{"formula": "AlTa2C MAX phase", "sg": "P6_3/mmc", "case": "Zn-on-Al substitution, 1 in every 8 substituted", "xc": "PBEsol", "lattice parameter a [angstrom]": 3.069, "lattice constant c [angstrom]": 13.86, "mean dopant-site bond length (CN = 12) [angstrom]": 2.953, "per-atom volume change ΔV/V0 [%]": -0.113}